Calculated properties

crystal & system & method & d(Pd-N) to the leaving ligand in the reactant [angstrom] & Σ(Wiberg-Mayer bond orders) to the leaving ligand & total Bader charge of the departing ligand in the reactant complex [e] & electronic dissociation energy to unrelaxed fragments [kJ/mol] \\
\hline
the gas-phase reaction Pd(Me-amd)2 → Pd(Me-amd) + Me-amd & Me-amd: N,N'-dimethylacetamidinato & PBE0-D3(BJ) & 2.036 & 0.86 & -0.37 & 388 \\